First-principles data

tetragonal K₂PdH₄ (I4/mmm) | the RPA on a reaction (on r2SCAN's orbitals) | average energy to remove all H₂ in the random phase approximation: 1.05 eV per molecule
Co7BeSi3 (R3m) | DFT-PBEsol | ΔE_f: -0.45 eV/atom
tetragonal Cr₂ZrO₄ (I4₁/a) | DFT-HSE06 | computed smallest direct gap: 2.35 eV | computed E_g^SOC: 2.35 eV
monoclinic CaPtGa₂O₅ (C2/m) | DFT-r2SCAN | cell volume per atom: 11.4 Å3/atom